Computed values

| compound | space group | case | theory | remark | initial-state Al 2p core-level shift (CLS) in binding energy vs. pristine bulk, mean over 2 atoms 2.9 Å from the defect centre [eV] | initial-state Al 2p core-level shift ΔEB with respect to the perfect crystal for the atom at 3.0 Å from the defect centre [eV] | initial-state Al 2p core-level shift ΔEB with respect to the perfect crystal for the atom at 3.2 Å from the defect centre [eV] | initial-state Al 2p core-level shift (CLS) in binding energy vs. pristine bulk, mean over 2 atoms 3.6 Å from the defect centre [eV] | initial-state Al 2p core-level shift (CLS) in binding energy vs. pristine bulk, mean over 2 atoms 3.8 Å from the defect centre [eV] |
|---|---|---|---|---|---|---|---|---|---|
| wurtzite AlN | P63mc | Ga on Al's site next to a vacancy of N, charge +3 | r2SCAN meta-GGA | such values missed their lab check, which had only other elements | 2.09 | 1.44 | 1.71 | 1.14 | 1.17 |